DFT results

formula & space group & case & method & lowest optical phonon at the zone centre (negative if imaginary) [cm⁻¹] \\
\hline
Nb2CSb & P63/mmc & on the lattice of Hf2CSb & HISS & 45.44 \\